Calculated properties

amorphous HfO$_{2}$ initially with 6.7 OH per nm², after 3.3 per nm² of the OH were replaced with Cl, recoil ejection of HfCl from the surface, outward-normal kick to the whole HfCl group incl. shared ligands, 5 Hf-O, 1 Hf-Cl and 1 Cl-Hf bonds to the surface, Hf 3.39 Å below the highest atom, 1.19 nm² cell, 0 K by r²SCAN (remark: a learned potential made the glass) -> mean Hf-O bond length between it and the substrate before the kick 2.10 angstrom, length of the Hf-Cl bond anchoring it to the surface prior to recoil 2.92 angstrom, length of the Cl-Hf bond anchoring it to the surface prior to recoil 2.70 angstrom, intragroup Hf-Cl bond length before the kick 2.64 angstrom, net Bader (AIM) charge on the group in the pre-recoil state 1.87 e, initial Bader charge of the Hf recoil atom 2.58 e